HLE17 gives SrPbSn2O6 (space group I-42m, #121) a calculated band gap of 1.90 eV. HSE06 gives a (1 1 0) slab of ScPt2In (space group Fm-3m, #225) (11.5 Å film) a calculated band gap of 0.00 eV. HSE06 gives ordered AgTe0.5S0.5 (space group Cmc21, #36) a calculated band gap of 0.00 eV. N12 gives Na2AgI2Cl (space group Immm, #71) a calculated band gap of 2.05 eV. v2-sregTM gives a (1 1 0) slab of Mg3IrAu2 (space group P4/mmm, #123) (13.4 Å film) a calculated band gap of 0.00 eV. HISS+SOC predicts that the (11-20) surface of PbAl2ZrO6 (space group P-3m1) (6.9 Å film) has a calculated band gap of 3.21 eV. r2SCAN+D3(BJ) gives a (11-20) slab of Cd2SnS2Se (space group P3m1, #156) (4.0 Å film) a calculated band gap of 2.52 eV. HISS+SOC gives ordered AlP0.5As0.5 (space group P-1, #2) a calculated band gap of 0.00 eV. HSE06 predicts that a (1 0 0) slab of Ga3N2P (space group Imm2, #44) (5.1 Å film) has a calculated band gap of 2.05 eV. vdW-DF2 gives a (10-10) slab of Sr2Au3Al6 (space group P-62m, #189) (20.6 Å film) a calculated band gap of 0.00 eV. r2SCAN gives the (110) surface of LiTaRuSi (space group F-43m) (19.1 Å film) a calculated band gap of 0.00 eV. HSE06 gives a (010)-oriented film of Mn2Rh3Ge (about 13 Å thick (on the ordered crystal's own axes), with Re for the outermost Mn) a calculated band gap of 0.00 eV. r2SCAN gives the (010) surface of Ag2In2GeO6 (space group C2/m) (9.5 Å film) a calculated band gap of 0.67 eV. HSE06 gives Ni3AuSn6 (space group C2/m, #12) a calculated band gap of 0.00 eV. LDA predicts that a (0 0 1) slab of MoAl (space group Fd-3m, #227) (9.3 Å film) has a calculated band gap of 0.00 eV. PBEsol+D3(BJ) gives a (11-20) slab of ordered In0.5Ga0.5P0.5Sb0.5 (space group P3m1, #156) (4.2 Å film) a calculated band gap of 1.38 eV. LDA gives Ag4Au4Ga2Sb (space group C2/m, #12) a calculated band gap of 0.00 eV. In experiments on SnS2 (P-3m1), the band gap is 2.28 eV (single crystal, p-type, halogen-free vapor transport, 5% excess sulfur). GW (G0W0 from PBEsol) predicts that a (1 1 0) slab of SnS2 (space group I-42d, #122) (6.1 Å film) has a calculated band gap of 2.83 eV. rev-vdW-DF2 predicts that the (11-20) surface of CsIBr2 (space group R-3m) (6.4 Å film) has a calculated band gap of 2.02 eV. HSE06 gives TiCu2Ni3 (space group Imm2) a calculated band gap of 0.00 eV. r2SCAN+D4+SOC predicts that a (11-20) slab of In5N4P (space group R3m, #160) (3.6 Å film) has a calculated band gap of 1.49 eV. HSE06 predicts that CeScSb (space group I4/mmm, #139) has a calculated band gap of 0.00 eV. HSE06 predicts that CdIn2SiAs4 (space group I-42m, #121) has a calculated band gap of 0.99 eV. PBEsol predicts that a (1 0 0) slab of ordered In0.6Ga0.4P (space group C2, #5) (13.5 Å film) has a calculated band gap of 1.13 eV. r2SCAN+SOC gives a (1 1 0) slab of ScZr3Cu4 (space group P4/mmm, #123) (9.1 Å film) a calculated band gap of 0.00 eV. HSE06 gives a (0 0 1) slab of RaTe (space group Fm-3m, #225) (10.7 Å film) a calculated band gap of 2.60 eV. HSE12s gives FeRh4AuGa2 (space group P4/mmm, #123) (remark: doubtful: it relaxed to a cell whose proportions differ from the given one's by over 8%) a calculated band gap of 0.00 eV. r2SCAN gives Ti3Si2Ge4 (space group C2, #5) a calculated band gap of 0.00 eV. HSE06 gives the (001) surface of Sc6Ag5Sn (space group Immm) (14.4 Å film) a calculated band gap of 0.00 eV. SOGGA11-X gives GaPS3Se (space group P1, #1) a calculated band gap of 5.07 eV. optB88-vdW gives a (0 1 0) slab of Ca3PdCu (space group P21/m, #11) (4.2 Å film) a calculated band gap of 0.00 eV. PBEsol gives a (1 0 0) slab of NaLi2AgI4 (space group I-42m, #121) (13.2 Å film) a calculated band gap of 2.54 eV.